{"compound": "KCuMnS3", "space_group": "Cmcm", "method": "r2SCAN", "crystal density [g/cc]": 3.51, "ΔE vs. competing phases [meV atom⁻¹]": 33, "cohesive energy Ec [eV atom⁻¹]": 3.67, "Fermi-level density of states [per eV per atom]": 0.29}
{"compound": "SrCoH3", "space_group": "Pm-3m", "method": "r2SCAN", "crystal density [g/cc]": 4.94, "ΔE vs. competing phases [meV atom⁻¹]": 47, "cohesive energy Ec [eV atom⁻¹]": 3.17}
{"compound": "Cs3Ba6Ge2Cl7", "space_group": "P-31m", "method": "r2SCAN", "crystal density [g/cc]": 3.83, "ΔE vs. competing phases [meV atom⁻¹]": 21, "cohesive energy Ec [eV atom⁻¹]": 3.66}
{"compound": "B2SeS", "space_group": "R-3m", "method": "r2SCAN+rVV10", "crystal density [g/cc]": 3.68, "ΔE vs. competing phases [meV atom⁻¹]": 38, "cohesive energy Ec [eV atom⁻¹]": 4.92}
{"compound": "Hf2ZrNi9", "space_group": "R-3m", "method": "r2SCAN", "crystal density [g/cc]": 10.68, "cohesive energy Ec [eV atom⁻¹]": 5.50, "Fermi-level density of states [per eV per atom]": 0.249}
{"compound": "SbBO2F2", "space_group": "P4bm", "method": "r2SCAN+D4", "crystal density [g/cc]": 5.01, "ΔE vs. competing phases [meV atom⁻¹]": 196}
{"compound": "CsRbI2", "space_group": "R-3m", "method": "PBE", "crystal density [g/cc]": 3.47, "ΔE vs. competing phases [meV atom⁻¹]": 2, "cohesive energy Ec [eV atom⁻¹]": 2.57}
{"compound": "ZrTi4Be2N2", "space_group": "I4/mmm", "method": "r2SCAN", "crystal density [g/cc]": 4.85, "ΔE vs. competing phases [meV atom⁻¹]": 81, "cohesive energy Ec [eV atom⁻¹]": 5.59, "Fermi-level density of states [per eV per atom]": 0.49}